Q: What does r2SCAN+rVV10 give for WMnFeAl in F-43m (under biaxial strain of +1% in the (001) plane)?
A: The calculated E_gap is 0.00 eV.

Task: estimate the HSE12s result for CaZn2Si in R-3m.
Answer: density of states within about 0.2 eV of the Fermi energy 0.365 states/eV per atom and average electron speed at the Fermi level 7.350 10⁵ m/s

Task: estimate the SCAN+rVV10 result for BiSeO in I4/mmm (ε_[001] = +2%, uniaxial).
Answer: mean atomic volume 20.6 Å^3/atom

Q: What does r2SCAN+D3(BJ) give for 2H-WSe2 (ε_[11-20] = -1%, uniaxial)?
A: The energy difference ΔE with respect to the unstrained lattice is 1.317 meV per atom and the stress along the uniaxial loading direction (positive for tension) is -2.021 GPa.

Task: estimate the rVV10 result for α-As2Se3 (ε_[001] = -2%, uniaxial).
Answer: energy difference ΔE with respect to the unstrained lattice 2.280 meV per atom and stress along the uniaxial loading direction (positive for tension) -1.353 GPa

Q: What does PBEsol give for Co2Ni2GeSi in P4mm (remark: without LO-TO splitting)?
A: The maximum zone-center phonon frequency (no LO-TO splitting) is 442 cm⁻¹.

Task: estimate the PBEsol result for ordered AlAs0.25Sb0.75 in P-4m2 (ε_[100] = -1%, uniaxial) (remark: without LO-TO splitting).
Answer: maximum zone-center phonon frequency (no LO-TO splitting) 348 cm⁻¹

Q: What does HSE06 give for MgHg3SSe2Te in Cm (under biaxial strain of -2.4% in the (100) plane)?
A: The calculated smallest direct gap is 0.871 eV, the energy difference ΔE with respect to the unstrained lattice is 9.318 meV per atom and the average in-plane normal stress (+ tensile, − compressive) is -2.100 GPa.